Relaxed structures from a DFT study of Ba on Al's site in Ga7AlAs8 (F-43m)

They can include metastable forms and reference structures, such as a clean host or a free molecule. Learned potentials proposed many of the starting structures, and made any amorphous part.

A periodic cell (Al3As32BaGa28, charge -1), relaxed in r2SCAN with forces of up to 0.13 eV/Å left:
64
Lattice="0 11.3396 0 -11.3396 0 0 0 0 11.3396" pbc="T T T"
Ga -11.312 0.023 0.001
Ga -5.633 5.704 0.003
Ga -2.796 8.537 0.046
As -7.03 1.361 1.331
As -9.975 4.306 1.332
As -1.414 1.427 1.416
As -4.21 4.287 1.423
As -7.049 7.127 1.424
As -1.4 7.099 1.44
As -9.908 9.923 1.416
As -4.235 9.934 1.439
Ga -8.472 0.005 2.805
Ga -2.821 0.01 2.849
Ga -5.612 2.779 2.762
Ga -11.329 2.86 2.805
Ga -8.556 5.724 2.761
Ga -11.325 8.515 2.849
Ga -2.844 5.75 2.888
Ga -5.586 8.492 2.888
As -7.816 3.52 3.48
As -10.057 1.276 4.217
As -1.378 4.286 4.246
As -7.048 9.957 4.247
As -4.189 1.47 4.291
As -4.317 7.019 4.329
As -9.866 7.147 4.292
As -1.461 9.874 4.267
Ga -8.67 2.664 5.628
Ba -6.324 5.013 5.609
Ga -2.889 8.447 5.648
Ga -5.633 0.031 5.668
Ga -2.713 2.845 5.728
Ga -11.304 5.7 5.668
Ga -8.492 8.625 5.728
Al -0.073 11.264 5.679
As -1.33 1.409 7.109
As -7.034 1.478 7.081
As -9.858 4.3 7.082
As -1.382 7.124 7.09
As -9.927 10.009 7.11
As -4.212 9.953 7.092
As -4 4.215 7.207
As -7.122 7.34 7.208
Ga -2.788 0.03 8.507
Ga -8.463 0.061 8.508
Ga -11.277 2.871 8.508
Ga -5.526 2.867 8.534
Ga -8.47 5.812 8.534
Ga -11.304 8.548 8.505
Ga -2.74 5.708 8.563
Ga -5.627 8.595 8.564
As -9.878 1.458 9.936
As -7.033 4.304 9.892
As -1.373 4.258 9.94
As -4.201 7.133 9.942
As -1.392 9.942 9.936
As -7.078 9.964 9.94
As -4.22 1.386 9.957
As -9.95 7.117 9.958
Ga -2.819 2.849 11.337
Ga -8.451 2.885 11.336
Al -0.044 5.704 11.326
Ga -8.487 8.518 11.337
Al -5.632 11.292 11.326

A periodic cell (Al3As32BaGa28, charge +1), relaxed in r2SCAN:
64
Lattice="0 11.3396 0 -11.3396 0 0 0 0 11.3396" pbc="T T T"
Al -0.099 5.656 0.01
Ga -8.491 8.49 0.025
Ga -2.77 8.509 0.05
As -10 4.219 1.331
As -7.095 1.387 1.376
As -1.401 1.403 1.403
As -4.148 4.283 1.366
As -7.022 7.091 1.415
As -9.888 9.919 1.42
As -4.237 9.92 1.406
As -1.389 7.086 1.477
Ga -5.409 2.709 2.699
Ga -8.528 5.61 2.651
Ga -0.01 2.827 2.831
Ga -8.483 11.316 2.843
Ga -2.776 11.288 2.818
Ga -2.833 5.721 2.897
Ga -11.257 8.481 2.852
Ga -5.535 8.456 2.872
As -7.347 3.693 3.703
As -10.003 1.326 4.228
As -7.022 9.916 4.242
As -1.388 9.866 4.238
As -4.141 1.381 4.271
As -1.39 4.263 4.255
As -9.792 7.048 4.29
As -4.286 6.997 4.338
Ga -8.556 2.671 5.618
Ga -2.825 8.44 5.603
Ga -5.637 0.008 5.656
Al -0.101 0.001 5.665
Ga -2.824 2.904 5.717
Ga -11.31 5.675 5.665
Ba -6.763 5.688 5.699
Ga -8.55 8.706 5.723
As -4.279 4.331 7.005
As -4.135 9.977 7.038
As -7.034 1.427 7.076
As -1.39 1.478 7.086
As -9.825 4.287 7.059
As -1.393 7.083 7.074
As -10.019 10.018 7.113
As -7.387 7.683 7.692
Ga -2.815 5.609 8.434
Ga -8.495 0.039 8.475
Ga -2.773 0.052 8.51
Ga -11.265 2.849 8.488
Ga -5.545 2.87 8.456
Ga -0.014 8.506 8.511
Ga -5.37 8.608 8.588
Ga -8.565 5.716 8.695
As -9.893 1.419 9.918
As -4.243 1.405 9.922
As -1.39 4.24 9.867
As -7.029 4.252 9.91
As -7.11 9.92 9.905
As -1.403 9.932 9.932
As -10.018 7.107 10.025
As -4.13 7.054 9.955
Ga -8.487 2.849 11.304
Ga -2.78 2.818 11.287
Ga -5.633 5.674 11.328
Ga -11.313 11.337 11.337
Al -5.633 11.318 11.322

A periodic cell (Al3As32BaGa28, atomic moments summing to 0.6 μB), relaxed in r2SCAN:
64
Lattice="0 11.3396 0 -11.3396 0 0 0 0 11.3396" pbc="T T T"
Al -0.082 5.661 0.014
Ga -8.462 8.503 0.001
Ga -2.784 8.506 0.017
Al -5.627 11.332 0.002
As -9.976 4.239 1.335
As -7.046 1.382 1.374
As -1.389 1.411 1.406
As -4.176 4.274 1.387
As -7.023 7.096 1.412
As -9.877 9.919 1.416
As -4.215 9.931 1.402
As -1.401 7.089 1.455
Ga -5.504 2.752 2.74
Ga -8.538 5.654 2.686
Ga -11.325 2.836 2.83
Ga -11.281 8.496 2.835
Ga -8.461 11.334 2.832
Ga -2.782 11.313 2.826
Ga -2.836 5.721 2.877
Ga -5.538 8.475 2.852
As -7.457 3.725 3.72
As -9.994 1.323 4.236
As -1.391 4.265 4.243
As -7.024 9.915 4.235
As -1.396 9.88 4.242
As -4.168 1.407 4.264
As -4.266 7.025 4.305
As -9.837 7.066 4.267
Ga -8.568 2.684 5.639
Ga -2.833 8.454 5.606
Ga -5.629 0.003 5.656
Ga -2.8 2.878 5.702
Ga -11.318 5.674 5.661
Ga -8.555 8.658 5.677
Al -0.085 11.332 5.67
Ba -6.618 5.635 5.758
As -4.205 4.288 7.042
As -7.029 1.428 7.078
As -1.389 1.452 7.09
As -9.857 4.269 7.063
As -1.391 7.091 7.069
As -4.174 9.941 7.056
As -9.987 10.01 7.097
As -7.516 7.661 7.657
Ga -8.459 0.012 8.494
Ga -2.789 0.023 8.503
Ga -11.277 2.835 8.497
Ga -5.538 2.856 8.468
Ga -2.792 5.621 8.454
Ga -11.328 8.504 8.5
Ga -5.502 8.585 8.575
Ga -8.579 5.687 8.661
As -9.874 1.417 9.919
As -4.225 1.4 9.932
As -1.383 4.242 9.887
As -7.026 4.251 9.901
As -4.161 7.063 9.921
As -1.391 9.928 9.923
As -10.002 7.097 10.02
As -7.044 9.959 9.95
Ga -8.458 2.841 11.324
Ga -2.787 2.829 11.307
Ga -5.627 5.676 11.324
Ga -11.302 11.338 11.335

A periodic cell (Al3As32BaGa28, atomic moments summing to 0.6 μB), relaxed in r2SCAN:
64
Lattice="0 11.3396 0 -11.3396 0 0 0 0 11.3396" pbc="T T T"
Ga -8.511 8.509 -0.001
Al -0.053 5.657 0.081
Al -5.683 11.33 0.076
As -7.108 1.437 1.381
As -1.419 1.408 1.392
As -9.918 4.238 1.37
As -4.256 4.261 1.389
As -7.085 7.087 1.395
As -1.482 7.086 1.412
As -9.937 9.929 1.399
As -4.261 9.879 1.396
Ga -8.516 0.02 2.797
Ga -11.324 2.828 2.789
Ga -5.71 2.854 2.781
Ga -8.491 5.617 2.778
Ga -5.616 8.446 2.84
Ga -0.035 8.505 2.786
Ga -2.837 11.304 2.781
Ga -2.903 5.716 2.85
As -9.95 1.397 4.228
As -4.27 1.4 4.166
As -7.074 4.264 4.162
As -1.403 4.269 4.183
As -9.935 7.064 4.166
As -7.065 9.939 4.178
As -1.42 9.924 4.219
As -4.331 7.015 4.292
Ga -2.742 2.734 5.514
Ga -8.484 2.851 5.535
Ga -2.871 8.475 5.548
Ga -8.589 8.589 5.506
Ga -5.667 0.005 5.631
Ga -11.338 5.675 5.631
Al -0.024 11.332 5.626
Ba -5.899 5.621 6.587
As -7.085 1.434 7.031
As -9.908 4.256 7.031
As -1.419 7.101 7.025
As -4.247 9.923 7.03
As -9.968 9.965 7.046
As -1.385 1.379 7.054
As -3.785 3.789 7.383
As -7.709 7.698 7.559
Ga -8.505 0.016 8.457
Ga -11.334 2.842 8.457
Ga -2.71 5.651 8.515
Ga -0.015 8.509 8.469
Ga -2.843 11.336 8.471
Ga -5.628 2.694 8.56
Ga -8.697 5.694 8.614
Ga -5.683 8.653 8.555
As -4.272 7.064 9.836
As -9.93 1.418 9.873
As -7.072 4.268 9.86
As -1.427 9.923 9.886
As -4.245 1.331 9.994
As -1.36 4.238 9.96
As -10.05 7.106 10.025
As -7.111 10.009 9.983
Ga -0.003 0.002 11.306
Ga -8.51 2.835 11.277
Ga -2.836 2.835 11.327
Ga -5.671 5.677 11.317
Ga -2.849 8.498 11.284

A periodic cell (Al7As64BaGa56, charge -1), relaxed in r2SCAN with forces of up to 0.11 eV/Å left:
128
Lattice="-11.3396 0 11.3396 0 11.3396 11.3396 -11.3396 11.3396 0" pbc="T T T"
Ga -5.667 5.674 0.005
Ga -8.507 8.511 0.011
As -1.436 1.407 1.409
As -4.252 4.248 1.423
As -7.089 7.087 1.426
As -9.926 9.925 1.421
Ga -5.664 2.829 2.848
Ga -8.506 5.667 2.843
Ga -2.83 5.66 2.846
Ga -11.339 8.511 2.838
Ga -5.67 8.508 2.841
Ga -8.517 11.349 2.832
Ga -11.351 14.146 2.832
As -4.246 1.407 4.264
As -7.086 4.248 4.264
As -1.409 4.24 4.262
As -9.926 7.087 4.258
As -4.253 7.082 4.258
As -12.742 9.938 4.255
As -7.095 9.925 4.254
As -10.016 12.666 4.281
Ga -8.502 2.827 5.683
Ga -11.347 5.671 5.676
Al -5.671 5.67 5.677
Ga -14.12 8.545 5.681
Ga -8.509 8.507 5.676
Ga -2.835 8.496 5.679
Ga -16.995 11.325 5.69
Al -11.385 11.301 5.703
Ga -5.676 11.346 5.67
Ga -8.585 14.086 5.687
Ga -14.168 14.166 5.684
Ga -11.325 16.994 5.683
As -7.083 1.406 7.1
As -9.928 4.246 7.093
As -4.257 4.247 7.091
As -12.752 7.087 7.105
As -7.094 7.08 7.093
As -1.414 7.074 7.095
As -15.568 9.926 7.113
As -9.926 9.918 7.101
As -4.261 9.918 7.088
As -12.746 12.761 7.112
As -7.077 12.761 7.11
As -9.889 15.614 7.122
Ga -8.505 5.656 8.515
Ga -11.325 8.494 8.52
Ga -5.671 8.495 8.512
Ga -0.007 8.505 8.514
Ga -14.158 11.35 8.527
Ga -8.497 11.332 8.514
Ga -2.845 11.341 8.505
Ga -17.003 14.164 8.518
Ga -11.319 14.183 8.522
Ga -14.174 16.996 8.514
Ga -16.996 8.555 8.574
Ga -8.515 17.072 8.583
As -9.938 1.407 9.911
As -12.805 4.249 9.882
As -7.087 4.239 9.937
As -15.577 7.084 9.934
As -9.912 7.081 9.937
As -4.256 7.073 9.932
As -18.434 9.939 9.946
As -12.744 9.915 9.942
As -7.087 9.909 9.935
As -1.432 9.92 9.919
As -4.265 12.748 9.924
As -15.574 12.758 9.938
As -9.91 12.751 9.941
As -12.75 15.588 9.936
As -7.077 15.589 9.93
As -9.96 18.441 9.97
Al -11.426 5.683 11.261
Al -16.984 11.299 11.303
Ga -0.01 11.331 11.337
Al -5.68 11.353 11.33
Ga -19.857 14.146 11.336
Ga -2.845 14.169 11.328
Al -11.337 17.008 11.348
Ga -14.177 19.842 11.341
Ga -14.164 8.495 11.361
Ga -8.486 8.487 11.368
Ga -11.327 11.333 11.36
Ga -14.165 14.18 11.365
Ga -8.489 14.178 11.356
Ga -17.005 16.99 11.36
As -10.068 4.231 12.621
As -4.257 9.954 12.717
As -18.408 12.664 12.671
As -12.717 18.437 12.726
As -12.748 7.081 12.775
As -7.059 7.074 12.8
As -15.585 9.916 12.762
As -9.908 9.909 12.78
As -7.085 12.748 12.776
As -12.748 12.75 12.777
As -15.564 15.612 12.795
As -9.923 15.589 12.764
Ga -8.66 5.63 14.024
Ga -16.996 14.082 14.097
Ga -11.316 8.487 14.203
Ga -14.173 11.331 14.192
Ga -8.479 11.314 14.206
Ga -11.331 14.175 14.196
Ga -14.109 17.067 14.172
Ga -16.909 19.862 14.187
Ga -14.178 22.667 14.173
As -19.188 14.809 14.832
As -15.4 18.543 15.533
As -9.883 7.074 15.627
As -12.75 9.909 15.602
As -7.062 9.886 15.624
As -9.911 12.745 15.6
As -15.577 12.761 15.61
As -12.758 15.586 15.605
Ba -17.63 16.848 16.399
Al -11.359 11.355 17.009
Ga -14.192 14.203 17.074
Ga -19.842 19.869 17.118
As -9.973 9.956 18.431
As -12.767 12.748 18.422
As -15.623 15.62 18.398
As -18.491 18.559 18.633
Ga -16.949 14.204 19.835
Ga -11.36 14.167 19.841
Ga -14.219 16.981 19.804
Ga -19.854 22.667 19.848

A periodic cell (Al7As64BaGa56, charge -1), relaxed in r2SCAN with forces of up to 0.22 eV/Å left:
128
Lattice="-11.3396 0 11.3396 0 11.3396 11.3396 -11.3396 11.3396 0" pbc="T T T"
Ga -5.668 5.67 0.002
Ga -8.507 8.508 0.009
As -1.434 1.412 1.41
As -4.251 4.251 1.426
As -7.085 7.087 1.424
As -9.926 9.923 1.421
Ga -5.666 2.829 2.844
Ga -8.505 5.669 2.841
Ga -2.83 5.664 2.845
Ga -11.338 8.509 2.839
Ga -5.67 8.506 2.842
Ga -8.516 11.345 2.832
Ga -11.35 14.145 2.835
As -12.747 9.938 4.246
As -4.251 1.411 4.267
As -7.086 4.249 4.261
As -1.411 4.243 4.261
As -9.922 7.087 4.261
As -4.256 7.08 4.26
As -7.093 9.924 4.255
As -10.022 12.655 4.281
Ga -8.501 2.829 5.681
Ga -11.345 5.67 5.678
Al -5.67 5.664 5.678
Ga -8.507 8.507 5.679
Ga -2.836 8.497 5.677
Ga -14.11 8.553 5.69
Ga -16.997 11.322 5.689
Al -11.387 11.289 5.704
Ga -5.679 11.348 5.67
Ga -8.594 14.078 5.684
Ga -14.166 14.167 5.684
Ga -11.323 16.994 5.679
As -7.081 1.409 7.097
As -9.923 4.249 7.096
As -4.252 4.247 7.095
As -12.749 7.085 7.111
As -7.088 7.08 7.091
As -1.414 7.075 7.091
As -15.569 9.928 7.118
As -9.923 9.916 7.105
As -4.26 9.92 7.088
As -12.745 12.761 7.109
As -7.076 12.768 7.108
As -9.891 15.611 7.118
Ga -8.503 5.663 8.516
Ga -11.324 8.495 8.523
Ga -5.672 8.498 8.511
Ga -8.496 11.337 8.511
Ga -2.844 11.346 8.505
Ga -14.157 11.352 8.527
Ga -17.004 14.166 8.519
Ga -11.319 14.179 8.52
Ga -14.171 17 8.515
Ga -11.347 19.842 8.515
Ga -16.998 8.553 8.576
Ga -8.517 17.071 8.579
As -9.939 1.41 9.913
As -12.81 4.248 9.877
As -7.089 4.24 9.936
As -15.577 7.089 9.939
As -9.917 7.08 9.941
As -4.258 7.075 9.932
As -18.437 9.939 9.943
As -12.745 9.916 9.942
As -7.09 9.912 9.934
As -1.43 9.923 9.917
As -15.578 12.759 9.939
As -9.908 12.753 9.941
As -4.265 12.75 9.927
As -12.749 15.586 9.935
As -7.081 15.59 9.928
As -9.961 18.438 9.971
Al -11.428 5.676 11.259
Al -16.982 11.291 11.302
Al -5.676 11.349 11.329
Ga -0.009 11.333 11.339
Ga -19.854 14.144 11.338
Ga -2.846 14.171 11.33
Ga -14.173 19.842 11.339
Ga -14.162 8.495 11.364
Ga -8.488 8.488 11.367
Ga -11.326 11.332 11.357
Ga -14.165 14.177 11.363
Ga -8.487 14.177 11.356
Ga -17.01 16.994 11.361
Al -11.337 17.004 11.351
As -10.067 4.228 12.62
As -4.247 9.956 12.72
As -18.405 12.657 12.667
As -12.718 18.439 12.726
As -12.744 7.08 12.773
As -7.062 7.079 12.805
As -15.583 9.915 12.765
As -9.905 9.912 12.78
As -7.082 12.744 12.772
As -12.745 12.75 12.776
As -15.569 15.609 12.791
As -9.92 15.587 12.765
Ga -8.663 5.629 14.025
Ga -17.002 14.079 14.095
Ga -11.317 8.489 14.199
Ga -14.175 11.335 14.19
Ga -8.48 11.319 14.206
Ga -2.839 11.338 14.174
Ga -11.331 14.176 14.196
Ga -14.109 17.066 14.168
Ga -16.907 19.87 14.183
As -19.206 14.795 14.821
As -15.388 18.562 15.532
As -9.881 7.08 15.627
As -12.754 9.91 15.598
As -7.067 9.886 15.621
As -9.915 12.746 15.604
As -15.58 12.764 15.611
As -12.759 15.588 15.606
Ba -17.631 16.799 16.416
Al -11.359 11.349 17.01
Ga -14.194 14.203 17.075
Ga -19.842 19.872 17.123
As -9.969 9.957 18.44
As -12.762 12.749 18.421
As -15.625 15.621 18.403
As -18.494 18.563 18.636
Ga -16.952 14.205 19.836
Ga -11.358 14.169 19.841
Ga -14.224 16.985 19.804
Ga -19.852 22.674 19.85

A periodic cell (Al7As64BaGa56, charge +1), relaxed in r2SCAN:
128
Lattice="-11.3396 0 11.3396 0 11.3396 11.3396 -11.3396 11.3396 0" pbc="T T T"
Ga -0.01 0.003 0.006
Ga -8.51 8.512 0.042
As -1.443 1.41 1.411
As -4.238 4.262 1.428
As -7.081 7.092 1.433
As -9.942 9.922 1.429
Ga -5.657 2.847 2.848
Ga -0.035 2.823 2.823
Ga -8.501 5.671 2.849
Ga -8.505 11.308 2.837
As -10.014 12.668 4.22
As -4.239 1.425 4.263
As -7.078 4.258 4.26
As -1.402 4.26 4.262
As -9.921 7.088 4.258
As -4.244 7.086 4.26
As -12.776 9.909 4.251
As -7.081 9.911 4.255
Ga -8.569 14.004 5.636
Ga -8.501 2.846 5.672
Ga -11.34 5.671 5.674
Al -5.663 5.671 5.672
Ga -8.502 8.496 5.676
Al -11.382 11.287 5.688
Ga -16.998 11.358 5.691
Ga -14.161 14.181 5.682
As -7.083 1.43 7.095
As -9.919 4.255 7.09
As -4.244 4.258 7.088
As -12.748 7.089 7.091
As -7.076 7.084 7.085
As -1.405 7.086 7.088
As -9.912 9.921 7.085
As -4.238 9.918 7.088
As -15.518 9.966 7.073
As -12.713 12.786 7.088
As -7.048 12.752 7.087
As -9.841 15.622 7.069
Ga -8.512 0.039 8.515
Ga -8.501 5.674 8.498
Ga -11.32 8.499 8.499
Ga -5.66 8.498 8.5
Ga -0.037 8.525 8.525
Ga -8.483 11.329 8.497
Ga -14.112 11.369 8.515
Ga -16.993 14.177 8.507
Ga -11.276 14.178 8.511
Ga -14.164 17.004 8.506
Ga -16.806 8.638 8.64
Ga -8.582 17.052 8.695
As -9.945 1.425 9.924
As -12.777 4.248 9.908
As -7.082 4.253 9.913
As -9.913 7.084 9.923
As -4.24 7.086 9.921
As -12.719 9.926 9.928
As -7.069 9.918 9.918
As -1.443 9.936 9.938
As -4.264 12.75 9.937
As -15.565 12.763 9.916
As -9.875 12.757 9.928
As -12.718 15.596 9.902
As -7.047 15.6 9.929
As -15.519 7.07 9.965
As -18.452 9.969 9.97
As -10.024 18.469 10.028
Ga -8.507 2.834 11.309
Al -11.384 5.687 11.285
Ga -8.484 8.498 11.33
Al -16.951 11.338 11.337
Ga -11.306 11.343 11.344
Al -5.678 11.343 11.343
Ga -14.118 14.165 11.314
Ga -16.995 16.994 11.327
Ga -16.996 5.689 11.361
Ga -14.115 8.513 11.368
Ga -8.482 14.188 11.353
Al -11.387 16.995 11.403
Ga -14.184 19.847 11.358
As -10.015 4.218 12.666
As -18.448 12.704 12.704
As -15.521 15.607 12.72
As -12.713 7.088 12.785
As -7.05 7.087 12.753
As -15.567 9.915 12.761
As -9.878 9.927 12.759
As -4.265 9.937 12.75
As -12.721 12.755 12.759
As -7.068 12.77 12.767
As -9.91 15.6 12.764
As -12.779 18.432 12.78
Ga -8.572 5.634 14.005
Ga -16.817 14.034 14.037
Ga -14.16 5.681 14.182
Ga -16.992 8.505 14.179
Ga -11.278 8.509 14.181
Ga -14.122 11.312 14.166
Ga -8.482 11.356 14.186
Ga -11.319 14.184 14.184
Ga -14.181 17.049 14.227
Ga -16.923 19.819 14.204
Ga -11.35 19.837 14.189
Ga -14.184 22.669 14.179
As -18.754 15.044 15.045
As -9.84 7.067 15.623
As -12.719 9.902 15.597
As -7.05 9.93 15.598
As -15.521 12.719 15.611
As -9.912 12.762 15.6
As -12.748 15.592 15.594
As -15.616 18.382 15.644
Ga -14.163 8.504 17.006
Ga -16.995 11.323 16.997
Al -11.389 11.404 16.997
Ga -22.66 17.014 17.016
Ba -18.07 17.025 17.029
Ga -14.176 19.799 16.973
Ga -8.582 8.694 17.051
Ga -14.183 14.227 17.051
As -12.781 12.782 18.435
As -15.618 15.644 18.382
As -10.025 10.028 18.469
As -18.782 19.008 19.008
Ga -14.184 11.356 19.849
Ga -16.921 14.203 19.819
Ga -11.35 14.187 19.838
Ga -14.177 16.97 19.798
Ga -14.184 14.178 22.671

A periodic cell (Al7As64BaGa56, atomic moments summing to 0.6 μB), relaxed in r2SCAN:
128
Lattice="-11.3396 0 11.3396 0 11.3396 11.3396 -11.3396 11.3396 0" pbc="T T T"
As -1.434 1.41 1.41
As -4.248 4.254 1.413
As -7.085 7.089 1.415
As -9.932 9.921 1.42
Ga -5.663 2.839 2.838
Ga -0.021 2.824 2.821
Ga -8.504 5.672 2.835
As -12.782 9.903 4.245
As -7.086 9.918 4.245
As -10.017 12.663 4.231
As -4.25 1.413 4.254
As -7.085 4.255 4.251
As -1.414 4.253 4.251
As -9.927 7.085 4.25
As -4.251 7.085 4.252
Ga -8.591 14.025 5.641
Ga -8.504 2.839 5.67
Ga -2.834 2.834 5.67
Al -5.669 5.669 5.666
Ga -8.504 8.499 5.664
Ga -17.005 11.34 5.682
Al -11.391 11.282 5.677
As -7.087 1.417 7.088
As -9.926 4.252 7.084
As -4.251 4.254 7.082
As -12.758 7.086 7.085
As -7.084 7.084 7.081
As -1.412 7.085 7.084
As -15.548 9.932 7.07
As -9.919 9.917 7.081
As -4.247 9.924 7.083
As -12.74 12.767 7.08
As -7.061 12.759 7.083
As -9.881 15.604 7.071
Ga -8.504 5.666 8.497
Ga -11.332 8.497 8.495
Ga -5.663 8.498 8.497
Ga -0.022 8.517 8.514
Ga -19.841 11.35 8.517
Ga -8.493 11.335 8.491
Ga -14.151 11.353 8.502
Ga -17.002 14.172 8.501
Ga -11.314 14.174 8.501
Ga -14.172 17.006 8.501
Ga -16.899 8.606 8.606
Ga -8.606 17.032 8.66
As -9.93 1.418 9.923
As -12.775 4.244 9.905
As -7.087 4.247 9.917
As -15.546 7.071 9.931
As -9.92 7.082 9.916
As -4.249 7.083 9.923
As -12.743 9.921 9.918
As -7.083 9.915 9.911
As -1.435 9.928 9.928
As -4.268 12.742 9.934
As -15.578 12.759 9.914
As -9.903 12.755 9.918
As -12.74 15.594 9.908
As -7.063 15.592 9.913
As -18.414 9.975 9.975
As -10.023 18.449 10.022
Ga -17.003 5.682 11.338
Al -11.388 5.679 11.283
Ga -8.493 8.494 11.331
Ga -2.844 8.507 11.349
Al -16.972 11.341 11.339
Ga -11.328 11.338 11.335
Al -5.684 11.336 11.337
Ga -0.005 11.339 11.338
Ga -19.84 14.163 11.329
Ga -14.15 14.171 11.32
Ga -8.493 14.181 11.338
Ga -2.842 14.169 11.327
Ga -17.004 16.993 11.334
Ga -19.842 8.518 11.35
Ga -14.149 8.505 11.35
Al -11.394 16.998 11.397
As -10.014 4.233 12.664
As -4.269 9.932 12.743
As -18.416 12.704 12.704
As -15.547 15.604 12.74
As -12.738 7.084 12.766
As -7.065 7.085 12.756
As -15.575 9.917 12.756
As -9.902 9.921 12.752
As -12.741 12.756 12.752
As -7.08 12.763 12.758
As -9.917 15.594 12.756
As -12.783 18.429 12.776
Ga -8.587 5.643 14.03
Ga -16.894 14.066 14.067
Ga -14.172 5.673 14.172
Ga -17.001 8.505 14.169
Ga -11.311 8.502 14.172
Ga -19.841 11.329 14.162
Ga -14.148 11.322 14.167
Ga -8.494 11.344 14.177
Ga -2.844 11.327 14.168
Ga -11.329 14.179 14.175
Ga -14.187 17.047 14.213
Ga -16.935 19.819 14.194
Ga -11.35 19.84 14.176
As -18.839 15.057 15.057
As -9.879 7.071 15.604
As -12.739 9.909 15.591
As -7.066 9.919 15.588
As -15.545 12.739 15.603
As -9.918 12.759 15.593
As -12.757 15.587 15.586
As -15.607 18.39 15.622
Ga -14.172 8.503 17.003
Ga -8.601 8.658 17.027
Ga -17.002 11.334 16.992
Al -11.391 11.396 16.996
Ga -14.178 14.208 17.046
Ga -22.675 17.008 17.007
Ba -17.97 17.01 17.05
Ga -11.349 17.007 17.006
Ga -14.185 19.8 16.964
As -10.019 10.021 18.446
As -12.776 12.774 18.43
As -15.588 15.618 18.394
As -18.896 19.003 19
Ga -14.181 11.35 19.846
Ga -16.926 14.195 19.817
Ga -11.344 14.175 19.841
Ga -14.177 16.965 19.806

A periodic cell (Al3As32BaGa28, charge -1), relaxed in r2SCAN with forces of up to 0.33 eV/Å left:
64
Lattice="0 11.3396 0 -11.3396 0 0 0 0 11.3396" pbc="T T T"
Ga -8.504 2.801 0
Ga -5.667 5.646 0.004
Ga -8.504 8.472 0.005
As -1.311 7.052 1.316
As -4.233 10.034 1.282
As -7.096 1.357 1.381
As -1.413 1.407 1.409
As -9.947 4.218 1.371
As -4.269 4.21 1.436
As -7.092 7.05 1.439
As -9.92 9.894 1.415
Ga -2.733 5.646 2.734
Ga -5.65 8.631 2.684
Ga -11.334 2.816 2.831
Ga -5.724 2.752 2.822
Ga -8.54 5.569 2.825
Ga -11.332 8.479 2.832
Ga -8.505 11.306 2.835
Ga -2.817 11.326 2.83
As -3.471 7.845 3.467
As -9.927 1.386 4.237
As -7.23 4.051 4.164
As -4.249 1.385 4.258
As -1.424 4.217 4.257
As -9.913 7.054 4.257
As -7.095 9.874 4.262
As -1.31 9.999 4.256
Ba -5.393 6.184 5.121
Al -11.296 0.036 5.684
Ga -8.549 2.76 5.672
Ga -2.835 2.796 5.721
Ga -0.004 5.648 5.669
Ga -8.539 8.484 5.74
Ga -2.732 8.584 5.665
Ga -5.667 11.302 5.669
As -7.089 1.383 7.088
As -1.399 1.381 7.093
As -9.933 4.219 7.092
As -4.209 4.19 7.125
As -1.425 7.062 7.096
As -9.946 9.94 7.092
As -4.266 9.876 7.106
As -7.225 7.149 7.259
Ga -5.66 2.83 8.481
Ga -0.01 2.807 8.507
Ga -8.548 5.641 8.547
Ga -2.837 5.6 8.517
Ga -11.335 8.485 8.499
Ga -8.505 11.313 8.509
Ga -2.839 11.319 8.5
Ga -5.726 8.495 8.563
As -9.924 1.393 9.919
As -4.248 1.431 9.883
As -7.091 4.224 9.927
As -1.402 4.223 9.93
As -9.928 7.074 9.924
As -4.248 7.062 9.928
As -1.412 9.905 9.912
As -7.1 9.934 9.957
Al -5.679 0.054 11.259
Ga -2.841 2.818 11.334
Al -11.297 5.628 11.275
Ga -2.817 8.484 11.333
Ga -11.337 11.319 11.338

A periodic cell (Al3As32BaGa28, charge -1), relaxed in r2SCAN with forces of up to 0.24 eV/Å left:
64
Lattice="0 11.3396 0 -11.3396 0 0 0 0 11.3396" pbc="T T T"
Ga -5.653 5.638 0.002
Ga -8.496 8.456 0.009
As -9.944 4.205 1.347
As -1.285 7.04 1.322
As -4.194 10.039 1.259
As -7.082 1.33 1.362
As -1.401 1.397 1.404
As -4.264 4.2 1.446
As -7.078 7.033 1.444
As -9.912 9.881 1.416
Ga -2.717 5.639 2.736
Ga -5.622 8.649 2.651
Ga -5.708 2.705 2.811
Ga -11.324 2.808 2.823
Ga -8.541 5.531 2.817
Ga -11.302 8.457 2.846
Ga -8.496 11.294 2.833
Ga -2.781 11.304 2.836
As -3.466 7.831 3.484
As -7.284 3.937 4.129
As -9.947 1.35 4.229
As -1.403 4.213 4.249
As -4.223 1.366 4.256
As -9.879 7.031 4.27
As -7.07 9.868 4.251
As -1.309 9.952 4.272
Ba -5.553 6.171 4.932
Al -11.305 0.008 5.683
Ga -8.576 2.703 5.686
Ga -2.832 2.813 5.712
Ga -11.331 5.637 5.671
Ga -8.502 8.474 5.748
Ga -2.747 8.542 5.688
Ga -5.653 11.297 5.669
As -4.226 4.273 7.041
As -7.069 1.38 7.095
As -1.388 1.391 7.083
As -9.914 4.211 7.091
As -1.4 7.057 7.104
As -9.922 9.932 7.089
As -4.247 9.881 7.112
As -7.15 7.134 7.242
Ga -5.623 2.876 8.438
Ga -11.338 2.806 8.508
Ga -8.51 5.647 8.524
Ga -2.837 5.605 8.499
Ga -11.316 8.488 8.5
Ga -8.483 11.302 8.512
Ga -2.823 11.331 8.494
Ga -5.69 8.495 8.567
As -9.907 1.387 9.912
As -4.238 1.45 9.861
As -7.071 4.222 9.916
As -1.407 4.219 9.916
As -9.907 7.066 9.909
As -4.228 7.059 9.937
As -1.397 9.91 9.905
As -7.084 9.912 9.959
Al -5.659 0.048 11.233
Ga -8.481 2.791 11.33
Ga -2.833 2.814 11.335
Al -11.29 5.622 11.253
Ga -2.778 8.47 11.332
Ga -11.32 11.314 11.335
